Computed values

r2SCAN+rVV10 run on orthorhombic Ni2CuAl5 (space group Imm2) finished: ΔHf = -0.26 eV/atom
r2SCAN+rVV10 run on SnPtS4 (space group C2/m) finished: ΔHf = -0.57 eV/atom
PET-MAD-S 1.6+D3(BJ) (machine-learned potential) run on monoclinic Ga7P2As3Sb2 (space group Cm) finished: ΔHf = -0.36 eV/atom
WC run on cubic LiZrPdIn (space group P-43m) (remark: doubtful: it includes the strain energy of another functional's geometry) finished: ΔHf = -0.50 eV/atom
HSE06 run on hexagonal BaSb (space group P63/mmc) (remark: doubtful: it includes the strain energy of another functional's geometry) finished: ΔHf = -1.12 eV/atom
PET-OMAD-S (machine-learned potential) run on orthorhombic Au2Ag3 (space group Immm) finished: ΔHf = -0.05 eV/atom
MACE-MPA-0 (machine-learned potential) run on orthorhombic Ni7AgIn4 (space group Imm2) finished: ΔHf = 0.02 eV/atom
PBEsol run on DyNiAl2 (space group Cmcm) finished: ΔHf = -0.62 eV/atom
TPSS run on tetragonal SrFe2ZrO6 (space group P4/mmm) (remark: doubtful: it includes the strain energy of another functional's geometry) finished: ΔHf = -2.03 eV/atom
LAK run on VNi5Cu2 (space group I4/mmm) (remark: doubtful: it includes the strain energy of another functional's geometry) finished: ΔHf = 0.00 eV/atom
PBEsol run on rhombohedral FrK2Ag3Sb2 (space group R-3m) finished: ΔHf = -0.32 eV/atom
r2SCAN+D3(BJ) run on trigonal Mo3Se4Te2 (space group P3m1) finished: ΔHf = -0.57 eV/atom
r2SCAN run on argyrodite Li6PO5Cl finished: ΔHf = -2.42 eV/atom
PBEsol run on HfTiZr4In4 (space group P4/m) finished: ΔHf = -0.17 eV/atom
PET-OMat-S (machine-learned potential) run on MgHf2Pt4Zn (space group R-3m) finished: ΔHf = -0.94 eV/atom
optPBE-vdW run on tetragonal Ru2NiAl3 (space group P4/mmm) finished: ΔHf = -0.68 eV/atom